First-principles data

Formula  Symmetry  System  Functional  Remark  Surface energy [J/m²]
(110) Co1 Fe2 Ni1 surface  P4/mmm, tetragonal  5.4 Å thick  DFT (PBE)  -  2.33
(100) N1 Ti1 Zr1 surface  Pmn2₁, orthorhombic  7.8 Å thick  PET-OMat-S (machine-learned potential)  -  2.08
YSc2InN4  I-4m2  (100) surface, 9.2 Å film  DFT (PBEsol)  -  1.05
(010) ordered Mg₀.₅Zn₀.₅O surface  Pmc2₁, orthorhombic  22.4 Å thick  PBEsol+D3(BJ)  doubtful: it includes the strain energy of another functional's geometry  1.64
(100) ordered K₀.₄Na₀.₆Cl surface  I4/mmm, tetragonal  6.3 Å thick  DFT (PBEsol)  -  0.28
LiYS2  R-3m  (11-20) surface, 3.9 Å film  PET-OMat-S (machine-learned potential)  -  0.65
W2Co2BAs  Pmn21  (100) surface, 3.4 Å film  MACE-MPA-0 (machine-learned potential)  -  2.24
(100) Ir1 S1 Sb1 surface  Pmn2₁, orthorhombic  9.6 Å thick  LAK  doubtful: it includes the strain energy of another functional's geometry  1.35
(111) Co3 Mn1 surface  Pm3̄m, cubic  5.9 Å thick  MEAM (force field)  -  1.76
(100) K1 Mg1 Sb1 surface  P4/nmm, tetragonal  19.4 Å thick  DFT (PBE)  -  0.41
(010) Ge2 Pd1 Ru1 surface  Pmn2₁, orthorhombic  5.8 Å thick  DFT (PBE)  -  1.81
(110) Fe1 Mn1 Ni2 surface  P4/mmm, tetragonal  7.4 Å thick  MEAM (force field)  -  1.93